Compound	Symmetry	System	Method	Work of adhesion to Cu(001) by r2SCAN+rVV10 [J/m²]
tetragonal Sc2NiAl8	P4/mmm, #123	partner: Cu(001)	r²SCAN+rVV10	3.34